NiSi₃P₄ (I4̄2m), under biaxial strain of +2% in the (001) plane | MS2 | theoretical band gap: 0.47 eV